First-principles data

Within r²SCAN+U, SrCr2O4 in P21/m, No. 11 is found to have a stiffness coefficient c11 of 293 GPa, a stiffness coefficient c12 of 64.2 GPa, a stiffness coefficient c13 of 87.9 GPa, a stiffness coefficient c22 of 323 GPa, a stiffness coefficient c23 of 83.2 GPa and a stiffness coefficient c33 of 256 GPa. Sc5Sb4As in I4/mmm, No. 139 was studied in HSE, where its computed energy gap including spin-orbit interaction equals 0.00 eV. Within r²SCAN, Na4BeP2 in R-3m, No. 166 is found to have a conduction-band density-of-states effective mass of 0.26 m_e, a CB effective density of states at 300 K of 3.4e+18 cm⁻³, an energy separation between the two lowest conduction bands of 2.21 eV, a mh* of 1.6 m_e, a hole DOS mass mdh of 3.7 m_e and a valence band effective density of states Nv at 300 K of 1.8e+20 cm⁻³. Within r²SCAN, Y2Pd3AuAl4 in P-4m2 is found to have a bandwidth of hyperbolic dispersion of 0.00 eV and an average imaginary part of the interband relative permittivity (800–2500 nm) of 32. Within r²SCAN, La2ScIr3Ge4 in P-4m2, No. 115 is found to have an ε1 at 633 nm of -0.48 and an ε″(633 nm) of 14. Ag2PdCl4 in Cmce, No. 64 was studied in r²SCAN, where its band gap pressure coefficient equals -89.2 meV/GPa, its computed dE_g/d ln V equals 2.77 eV and its B equals 31.1 GPa. Within r²SCAN, Ta3NiB3 in Cmcm, No. 63 is found to have an interband part of Im ε(ω) at a photon energy of 3 eV of 17 and an interband part of Im ε(ω) at a photon energy of 5 eV of 11. Fe2(C2O4)(HPO4)2·2H2O in P-1, No. 2 was studied in r²SCAN+U+rVV10, where its stiffness coefficient c45 equals 3.2 GPa, its stiffness coefficient c46 equals -8.1 GPa and its stiffness coefficient c56 equals 4.9 GPa. PdP3O9 in Cc, No. 9 was studied in r²SCAN, where its average spin moment per Pd atom including induced moments equals 1 Bohr magnetons. La3Rh2Au2Ge4 in Immm, No. 71 was studied in r²SCAN, where its interband part of Im ε(ω) at a photon energy of 0.5 eV equals 37, its interband part of Im ε(ω) at a photon energy of 0.75 eV equals 26, its interband part of Im ε(ω) at a photon energy of 1 eV equals 21, its interband part of Im ε(ω) at a photon energy of 1.25 eV equals 18, its interband part of Im ε(ω) at a photon energy of 1.5 eV equals 17 and its interband part of Im ε(ω) at a photon energy of 2 eV equals 16. Within r²SCAN, CuMg14ZnO16 in P4/mmm, No. 123 is found to have a ΔEf of -2.73 eV/atom. Rb2TcI2Br4 in C2/m, No. 12 was studied in r²SCAN+rVV10, where its energy above the ground-state hull equals 9 meV per atom, its cohesive energy per atom equals 3.08 eV/atom, its theoretical density equals 4.52 g/cm3 and its E_form (SOC) equals -1.172 eV/atom. WPd4Au in Pmmm, No. 47 was studied in r²SCAN, where its 450 nm reflectance equals 62 %, its 550 nm reflectance equals 63 %, its 633 nm reflectance equals 64 % and its 650 nm reflectance equals 64 %. Rb2Pu2TiS6 in C2/m was studied in r²SCAN+rVV10, where its average Bader volume of Rb equals 28.2 Å³, its average Bader volume of Pu equals 20.2 Å³, its average Bader volume of Ti equals 9.4 Å³ and its average Bader volume of S equals 31.3 Å³. Within r²SCAN+rVV10, Ba3Ga2As4 in C2/m, No. 12 is found to have an As 4s-band center vs. EF (occupied states) of -10.16 eV, an arsenic 4p occupation number per atom of 4.3 and an As 4p-band center vs. EF (occupied states) of -2.09 eV. Within r²SCAN, MgPdPt4 in P21/m is found to have a N(EF) including spin-orbit coupling of 0.98 per eV per atom.